Simulation summary

Compound; Space group; Case; Theory; Remark; Result
boron nitride (BN); P6̄m2, no. 187; free-standing 2D crystal, 1 ML; r2SCAN+rVV10; -; cleavage energy Ecl 0.4 J m⁻²
α-germanium(II) selenide; -; free-standing 2D crystal, 1 ML; rev-vdW-DF2; -; enthalpy of formation -0.1 eV/atom
SbBN2; P-3m1; neutral B vacancy, 32-atom cell, from the pure elements; DFT-LDA; doubtful: it includes the strain energy of another functional's geometry; formation energy 5.5 eV
Al5 As6 Ga1; Pmm2, no. 25; -; HSE06@PBE; -; calculated bandgap 2.1 eV